Calculated properties

compound & symmetry & method & remark & formation energy [eV per atom] \\
\hline
HfS2Se2Sn & P3m1 & DFT-r2SCAN & doubtful: it includes the strain energy of another functional's geometry & -1.1 \\
Ba3RhVO7 & I4mm & DFT-PBEsol & - & -2.4 \\
ScAlO3 (scandium aluminate) & C2/m & DFT-r2SCAN & doubtful: it includes the strain energy of another functional's geometry & -3.6 \\
AlAsInP & R3m & revPBE & - & -0.4 \\